Computed values

With an optimally tuned hybrid (PBE-based), we obtain for SrCu2GeSe4 (space group Ama2) a tuned percentage of short-range HF exchange of 32.4 % and a WF spread Ω for the orbital used to tune the hybrid of 2.38 Å². With an optimally tuned hybrid (PBE-based), we obtain for AgBiS2 (space group R-3m) a tuned percentage of short-range HF exchange of 17.7 % and a WF spread Ω for the orbital used to tune the hybrid of 3.64 Å².